Computed values

At the DFT-PBEsol level, CoMoTi (space group No. 46) (under biaxial strain of +2.4% in the (100) plane, other dimensions fixed) shows a mean nearest-neighbour distance of 2.500 angstrom, a min. Mo–1NN distance of 2.550 angstrom and a distance from molybdenum to the furthest atom in its first coordination sphere of 3.196 angstrom.